Simulation summary

| Compound | Case | Theory | Remark | Result |
|---|---|---|---|---|
| gas-phase ion-pair formation e⁻ + TaCl4(OtBu) → TaCl3(OtBu)⁺ + Cl⁻ + e⁻ | - | ωB97M-V//ωB97X-D3(BJ) | not checked against measurements | thermodynamic threshold energy at 0 K 6.54 eV |
| an isolated pair of neutral Cd and Hf atoms | lowest electronic state found, spin-unrestricted | scalar-relativistic CCSD(T) | unlike r2SCAN's | net number of unpaired electrons at 2 Å 2 |
| 4H-silicon carbide | nickel hopping between interstitial positions, path: the lowest for long-range travel within one plane, charge 0 | HSE06 | not checked against measurements | lowest principal component of the activation elastic dipole tensor, transition state minus the orientation average of the ground state (positive if the crystal expands) -0.7 eV; intermediate principal value of the saddle-point elastic dipole tensor relative to the orientation-averaged ground state (positive = expansive) 7.2 eV; highest principal value of the activation elastic dipole tensor (saddle point minus orientation-averaged ground state, positive for expansion) 14.3 eV |
| H-passivated Si(100)-2×1 with each dimer atom bonded to one H | reaction Si-H* + Ru(tmm)(CO)3 → Si-Ru(CO)3(tmm·H)* (Ru(tmm)(CO)3 = tricarbonyl(trimethylenemethane)ruthenium) at a full inhibitor layer of butylphosphonic acid (bound by BuPO3H2 + H* → PC4H10O3* + H2; 5.1 per nm²), 1.18 nm² surface unit cell, gas-phase pressure of 10 Pa | transition-state theory on optB88-vdW//r2SCAN+rVV10 | not checked against measurements; a surface atom is drawn up, over an unknown barrier; from a constrained structure, not a true saddle; its electronic state is in doubt; other bonds change too; with estimated vibrations | log10 of the rate constant from the adsorbed state in s⁻¹ at 250 °C -42.9 |